DFT results

* rhombohedral Mg2SSe (space group R3m, rhombohedral): MACE-MPA-0 (machine-learned potential) (remark: without LO-TO splitting) highest zone-center phonon 316 cm⁻¹